formula, space group, system, method, remark, result
short-circuited LaNiO3(001)/wurtzite GaN(0001)/LaNiO3(001) capacitor with LaO-terminated electrodes, -, "8 cation planes thick, cubic perovskite LaNiO3 strained to fit the film, single domain, planes counted from the interface that the polarization points away from", r²SCAN+rVV10, not checked against measurements; an electrode reconstructed; an interface reacted, out-of-plane component of the cation–anion relative polar displacement for cation layer 7 0.63 Å; out-of-plane component of the cation–anion relative polar displacement for cation layer 8 0.61 Å
β-Si3N4, P63/m, "P on Si's site next to interstitial O, net spin 1 μB at charge -2 and 0 μB at charge -3, in a metastable form at charge -3", DFT-HSE06, one charge is never the lowest (negative U), (2-/3-) thermodynamic transition level above the valence band edge 4.48 eV; (2-/3-) thermodynamic transition level below the conduction band edge 1.28 eV
diamond (carbon), -, "Re substitutional, spin magnetic moments of 2 and 1 μB in charge states +1 and 0, respectively", DD-r²SCAN, such values missed their lab check, full width at half maximum of the emission band at 0 K for electron capture at charge +1 0.14 eV; FWHM at 0 K of the luminescence from hole capture by a centre of charge 0 0.14 eV
"amorphous mixed oxide of indium, gallium and zinc in the atomic proportions 3:2:1", -, "O atom (bonded to 2 In and 1 Ga; 3.35 Å from the defect) at an O vacancy (charge +2; the missing O was bonded to 1 In, 2 Ga and 1 Zn; nearest metals In at 2.3 Å, Zn at 2.4 Å, Ga at 2.6 Å, Ga at 2.7 Å and Ga at 3.1 Å)", LAK on r²SCAN geometries, such values missed their lab check; a learned potential made the glass, ¹⁷O QCC (C_Q) -3.13 MHz
amorphous phase of Na2Si2O5, -, "one Ar atom, min.-energy site, 1 cell, d(center–nearest atom) = 2.82 Å in pristine glass, min. contact d(Ar···Na) = 2.89 Å", r²SCAN on r²SCAN+rVV10 geometries, not checked against measurements; a learned potential made the glass, "ΔE_sol (free gas → dissolved state, negative if exothermic) 0.14 eV"
adsorbate-free Rh (111) facet, -, "O atom (in C4CrO4; bonded to C, and to Rh of the surface; one of 2 alike) of reacted Cr(CO)6 (split into C4CrO4 (on Rh) and 2 × CO (on Rh)), surface coverage 1.01 nm⁻²", r²SCAN+rVV10, other products may be lower, r(O-C) 1.21 Å; d(O–Rh_surf) 2.26 Å; vertical position with respect to the top non-H surface atom prior to adsorption 2.2 Å
alpha-quartz silica, P3_221, "defect pair of a P-for-Si substitution and a Sn-for-Si substitution, charge 0, C1 symmetry, atom: the defect's P, with 4 O as neighbours", DFT-r2SCAN, -, "ω_E (stiffest axis, all other atoms clamped) 814 cm^-1; ν̃_E (intermediate-stiffness axis, all other atoms fixed) 736 cm^-1; lowest vibrational wavenumber from the single-atom partial Hessian (all other atoms frozen) 720 cm^-1"
amorphous Ga-Zn-O with Ga:Zn = 1:1, -, "O atom (bonded to 2 Ga and 1 Zn at 1.85 to 1.99 Å), quenched, defect-free, sample ID 6", HSE06 on r²SCAN geometries, such values missed their lab check; a learned potential made the glass, ¹⁷O QCC (C_Q) 4.87 MHz
reaction Co(EtCp)2* → Co(cyclo[C(CHCH3)CHCHCHCH])(EtCp)* + H* on Si-terminated CoSi2(111) precovered with 8.1 H per nm², -, periodic surface cell of 1.49 square nanometres, harmonic transition-state theory on optB88-vdW//rev-vdW-DF2, "the same calculation in rev-vdW-DF2 missed its lab check on clean surfaces' barriers; the layer has a lower arrangement that the search missed; any barrier to entering the layer is left out; may be too fast, as any rise to the separated fragments isn't counted", log10 of the unblocked reaction probability per gas-surface encounter at 300 °C (no blocking by the layer) -3.1
unsupported 6-cation-layer ZrO2 (001) slab cleaved from the monoclinic P21/c phase, -, "2×1 in-plane supercell, bare slab, 2 Dy replacing Zr plus 1 O vacancy in a 54 Å² cell, dopants in the film's middle layers", r²SCAN+rVV10, not checked against measurements; includes the doped film's leaving its phase, "average change in bond vectors upon doping, cation layer 1 counted inward from the surface, mean over both sides 0.21 Å; average change in bond vectors upon doping, cation layer 2 counted inward from the surface, mean over both sides 0.38 Å; average change in bond vectors upon doping, cation layer 3 counted inward from the surface, mean over both sides 0.66 Å"
NH2NH adsorbed on Mo(321) precovered with 1.8 acac per nm², -, "1.67 nm² cell, acac: acetylacetonate", r²SCAN+rVV10//rev-vdW-DF2, the same calculation in rev-vdW-DF2 missed its lab check on clean surfaces; the layer has a lower arrangement that the search missed; the clean surface's cell may differ in width, change in adsorption energy relative to the clean surface (positive = weaker binding) 0.16 eV
the reaction SiH2I2* → SiH2I* + I* on Si-terminated C54-TiSi2(111) precovered with 5.9 I per nm², -, 1.36 nm² cell, RPBE//rev-vdW-DF2, "the layer has a lower arrangement that the search missed; the surface itself rearranges; the reactant is unbound in this method, so this means little", energy barrier for the surface reaction from the adsorbed initial state 2.13 eV
amorphous Ga-Zn-O with Ga:Zn = 2:1, -, "O atom (bonded to 2 Ga and 1 Zn; 3.18 Å from the defect) at interstitial H (charge -1; as a hydroxyl; nearest metals Ga at 2.4 Å, Zn at 2.5 Å, Ga at 2.7 Å, Zn at 2.8 Å and Ga at 2.9 Å)", HSE06 on r²SCAN geometries, "such values missed their lab check; a learned potential made the glass; metals trap two of the electrons; includes a lasting rearrangement of the glass; the sign means little, as η is near 1", ¹⁷O QCC (C_Q) 5.30 MHz
BAs (F-43m) with 3.12% of the As atoms replaced by C (1.1×10²¹ cm⁻³), -, "neutral dopants on a regular lattice, r2SCAN cell of the dopant-free crystal, SOC off", DFT-r2SCAN, not checked against measurements, "doping-induced valence band edge shift (aligned at the host cores) 0.072 eV; valence-band-edge spectral weight after doping 98 %; proportion of the VBM wavefunction residing on C 1.9 %; CBM shift upon doping, with host-core alignment 0.068 eV; spectral weight retained by the conduction band edge 99 %; C contribution to the conduction band minimum 0.2 %"
a free-standing (0001) film of 6 cation layers cut from wurtzite (P63mc) AlN, -, "2×2 cell, with 1 × (F⁻ added on the positive face and H⁺ added on the negative face) per 33 Å² cell, faces named by its polarization as cut", r²SCAN+rVV10, "not checked against measurements; the film left that phase as it relaxed, and what it became depends on the search", "slab energy in excess of the bulk crystal and free HF at 0 K, divided by the total area of both surfaces 1.837 J m⁻²; total energy minus the energies of bulk wurtzite (B4, P63mc) and isolated HF at 0 K 318.4 meV per cation"
gaseous Ru(allyl), -, name: (allyl)ruthenium, binary-encounter-Bethe (BEB) theory on G0W0 levels//ωB97X-D3(BJ), not checked against measurements, electron-impact ionisation rate coefficient for Maxwellian electrons at kT = 2 eV 2e-15 m³/s; electron-impact ionisation rate coefficient for Maxwellian electrons at kT = 3 eV 9.9e-15 m³/s; electron-impact ionisation rate coefficient for Maxwellian electrons at kT = 5 eV 4.3e-14 m³/s; electron-impact ionisation rate coefficient for Maxwellian electrons at kT = 10 eV 1.6e-13 m³/s